Simulation summary

At the r2SCAN meta-GGA level, Si: silicon with 1 O and 2 H added, and 1 Si removed, structure 646e57 shows an E − E_start of -0.22 eV.
At the PBEsol level, HfO2: monoclinic HfO2 with 1 C and 2 N added, and 2 O removed, structure b0844b shows an E − E_start of 4.02 eV.
At the PBEsol level, SiO2: α-quartz with 1 F and 2 H added, in charge state −1, structure 65ead0 shows an E − E_start of -1.65 eV.
According to PBEsol, GaN: GaN with 3 Be and 2 H added, and 3 Ga removed, in charge state −1, structure ccae1a has an E − E_start of -0.33 eV.
According to PBEsol, BN: monolayer hexagonal BN with 1 O added, and 2 B and 1 N removed, structure 2af4b7 has an E − E_start of -0.77 eV.
According to PBEsol, SiC: 4H-SiC with 1 C and 1 N added, and 2 Si removed, structure accb9d has an E − E_start of -0.49 eV.
According to PBEsol, Ge: germanium with 2 O added and 1 Ge removed, in charge state −2, structure 96fbc1 has an E − E_start of -0.38 eV.
According to PBEsol, In2O3: In2O3 with 3 O removed, in charge state +2, structure b8d506 has an E − E_start of -0.13 eV.